Computed values

crystal & symmetry & system & functional & remark & result \\
\hline
one extra Ir atom in 7% F fluorosilicate glass (SiOF) & - & in the -1 charge state, mean over the most stable site of each cell & r2SCAN & the glass is a bond-switching model & q$_{Bader}$(Ir) -0.74 e; total magnetic moment 0 Bohr magnetons \\
Ir(111)-(2×2) with 0.25 ML of O in fcc sites & - & surface Ir atom (bonded to 9 Ir, and to C of the adsorbate; 1.1 Å below the adsorbate-free surface's top heavy atom) beside intact adsorbed RuCp2, surface concentration Γ = 0.98 nm⁻² & r2SCAN on r2SCAN+rVV10 geometries & partly dissociated, with a bond stretched by over 18% & atoms-in-molecules (AIM) charge on Ir in the ground state 0.07 e; Bader charge on Ir in the core-hole state, including the charge of the hole -0.09 e \\
single Ir atom on free-standing graphene with a six-atom hole (one ring) & - & at its adsorption site & r2SCAN+rVV10 & - & q$_{Bader}$(Ir) 0.48 e; closest Ir–C distance 1.86 Å \\
Ir atom dissolved interstitially in amorphous HfSiO$_{4}$ & - & in the -1 charge state, mean over the most stable site of each cell & r2SCAN & a learned potential made the glass & q$_{Bader}$(Ir) -0.31 e; total magnetic moment 0 Bohr magnetons \\
one Ir atom on free-standing monolayer 1H-MoS2 with one S vacancy in the upper face, at 4% biaxial tension & - & where it lands from above & r2SCAN+rVV10 & - & q$_{Bader}$(Ir) -0.39 e; Hirshfeld-partitioned spin magnetization on Ir 0.58 Bohr magnetons; total magnetic moment 1 Bohr magnetons; closest Ir–Mo distance 2.50 Å \\
beta-Si$_{3}$N$_{4}$ & - & iridium on the silicon site, charge +1, atom: Ir with 4 N at 1.84 to 1.98 Å, part of the defect & r2SCAN & - & QTAIM atomic charge of Ir in the ground state 1.33 e \\
interstitial Ir impurity in hydrogenated silicon carbonitride dielectric (amorphous SiCN:H, [H] = 39 at.%) & - & +1 charge state, average over supercells & r2SCAN & the glass is a bond-switching model & Ir Bader charge, initial configuration of migration -0.51 e; N↑ − N↓ in the initial state of migration 0 Bohr magnetons; closest-atom distance from Ir at the starting site for migration 1.60 Å; network deformation energy of the glass in the initial configuration of the diffusion hop 6.00 eV \\
one Ir atom on free-standing pristine monolayer h-BN, at 2% biaxial tension & - & where it lands & r2SCAN+rVV10 & - & q$_{Bader}$(Ir) -0.05 e; Hirshfeld-partitioned spin magnetization on Ir 2.58 Bohr magnetons; total magnetic moment 3 Bohr magnetons; closest Ir–B distance 2.39 Å; closest Ir–N distance 2.45 Å \\
one Ir atom on free-standing pristine monolayer 1H-WSe2, at 4% biaxial tension & - & where it lands & r2SCAN+rVV10 & - & q$_{Bader}$(Ir) -0.12 e; Hirshfeld-partitioned spin magnetization on Ir 0.66 Bohr magnetons; total magnetic moment 1 Bohr magnetons; closest Ir–Se distance 2.37 Å; closest Ir–W distance 2.61 Å \\
one Ir atom on a free-standing octahedral (1T) TiS$_{2}$ monolayer missing one S atom from the upper face and a nearest S atom from the lower face & - & at its adsorption site & r2SCAN+rVV10 & - & q$_{Bader}$(Ir) -0.81 e; closest Ir–S distance 2.33 Å; closest Ir–Ti distance 2.42 Å \\
Cu & Fm$\bar{3}$m & Ir solute atom at an Cu lattice site, coherent TB on (111), & r2SCAN & - & iridium Bader net charge at the nearest site to the fault plane -0.67 e; shortest interatomic distance from Ir at the site adjacent to the fault plane (closest site) 2.559 Å; net atomic charge of Ir from Bader analysis, far from the fault -0.68 e; shortest interatomic distance to Ir at a site far from the fault 2.558 Å; relaxation volume Ω$_{rel}$ in the bulk-like region distant from the fault 3.8 Å3 \\
Ir atom dissolved interstitially in amorphous Al$_{2}$O$_{3}$ & - & in the 0 charge state, mean over the most stable site of each cell & r2SCAN & a learned potential made the glass & q$_{Bader}$(Ir) -0.30 e; total magnetic moment 1 Bohr magnetons \\
an extra Ir atom in amorphous WN & - & relaxed from the largest voids, mean over sites & r2SCAN & a learned potential made the glass & q$_{Bader}$(Ir) at the energy minimum -0.21 e; atoms-in-molecules (AIM) volume of Ir at its stable site 16.9 Å3; magnetic moment on Ir at its relaxed site 0.0 Bohr magnetons; minimum interatomic distance to Ir at its resting site 2.11 Å \\
one Ir atom on free-standing pristine monolayer 1H-WS2 & - & where it lands & r2SCAN+rVV10 & - & q$_{Bader}$(Ir) 0.15 e; Hirshfeld-partitioned spin magnetization on Ir 0.62 Bohr magnetons; total magnetic moment 1 Bohr magnetons; closest Ir–S distance 2.22 Å; closest Ir–W distance 2.67 Å \\
Ir substituting for Ta in amorphous Ta$_{75}$Si$_{25}$ & - & unweighted average over sites & r2SCAN & a learned potential made the glass & q$_{Bader}$(Ir) -1.92 e; volume assigned to iridium by Bader partitioning of the charge density 21.7 Å3; magnetic moment of the iridium atom, m(Ir) 0.0 Bohr magnetons; separation of the iridium atom from its closest neighbor 2.39 Å \\
Ir atom dissolved interstitially in amorphous W$_{39}$Si$_{23}$N$_{38}$ & - & optimized from starting points in the largest free-volume pockets, avg. over sites & r2SCAN & a learned potential made the glass & q$_{Bader}$(Ir) at the energy minimum -0.78 e; atoms-in-molecules (AIM) volume of Ir at its stable site 20.6 Å3; magnetic moment on Ir at its relaxed site 0.0 Bohr magnetons; minimum interatomic distance to Ir at its resting site 2.08 Å \\
an extra Ir atom in amorphous Cu50Ta50 & - & relaxed from the largest voids, mean over sites & r2SCAN & a learned potential made the glass & q$_{Bader}$(Ir) at the energy minimum -1.36 e; atoms-in-molecules (AIM) volume of Ir at its stable site 19.9 Å3; magnetic moment on Ir at its relaxed site 0.0 Bohr magnetons; minimum interatomic distance to Ir at its resting site 2.50 Å \\
Ir atom dissolved interstitially in amorphous ZrB$_{2}$ & - & optimized from starting points in the largest free-volume pockets, avg. over sites & r2SCAN & a learned potential made the glass & Bader charge of Ir at the saddle point of the lowest-barrier hop -1.05 e; Bader volume of Ir at the transition state of the easiest hop 20.1 Å3; Ir magnetic moment at the saddle point of the easiest hop 0.0 Bohr magnetons; nearest-neighbour distance of Ir at the saddle point of the lowest-barrier hop 2.05 Å \\
one iridium atom on an unsupported, defect-free monolayer of 1H-TaS$_{2}$ & - & at its adsorption site & rev-vdW-DF2 & - & q$_{Bader}$(Ir) -0.25 e; Hirshfeld-partitioned spin magnetization on Ir 0.00 Bohr magnetons; total magnetic moment 0 Bohr magnetons; closest Ir–S distance 2.25 Å; closest Ir–Ta distance 2.66 Å \\
Rh & Fm-3m & Ir migration by the vacancy mechanism, on Rh's site, paired with a vacancy of Rh & r2SCAN & - & iridium Bader net charge in the minimum-energy state -0.17 e; magnetic moment of the iridium atom in the minimum-energy configuration 0.0 Bohr magnetons; relaxation volume in the lowest-energy state -4.5 Å3; shortest Ir-Rh distance in the lowest-energy state 2.67 Å \\
iridium interstitial in methylated silica glass (SiCOH) with two methyls per three silicon atoms & - & 0 charge state, average over supercells & r2SCAN & the glass is a bond-switching model & Ir Bader charge, initial configuration of migration -0.42 e; N↑ − N↓ in the initial state of migration 1 Bohr magnetons; closest-atom distance from Ir at the starting site for migration 1.79 Å; network deformation energy of the glass in the initial configuration of the diffusion hop 7.45 eV \\
Pt & Fm$\bar{3}$m & Ir_Pt at the ISF on the (111) plane & r2SCAN & - & iridium Bader net charge at the nearest site to the fault plane 0.17 e; shortest interatomic distance from Ir at the site adjacent to the fault plane (closest site) 2.766 Å; net atomic charge of Ir from Bader analysis, far from the fault 0.19 e; shortest interatomic distance to Ir at a site far from the fault 2.764 Å; relaxation volume Ω$_{rel}$ in the bulk-like region distant from the fault -1.1 Å3 \\
an extra Ir atom in amorphous Ru37Ta37N26 & - & relaxed from the largest voids, mean over sites & r2SCAN & a learned potential made the glass & Bader charge of Ir at the saddle point of the lowest-barrier hop -0.90 e; Bader volume of Ir at the transition state of the easiest hop 20.3 Å3; Ir magnetic moment at the saddle point of the easiest hop 0.0 Bohr magnetons; nearest-neighbour distance of Ir at the saddle point of the lowest-barrier hop 2.18 Å \\
isolated Ir atom on a suspended pristine 1T-ZrS$_{2}$ monolayer & - & at its adsorption site & r2SCAN+rVV10 & - & q$_{Bader}$(Ir) -0.08 e; Hirshfeld-partitioned spin magnetization on Ir 0.54 Bohr magnetons; total magnetic moment 1 Bohr magnetons; closest Ir–S distance 2.27 Å; closest Ir–Zr distance 2.82 Å \\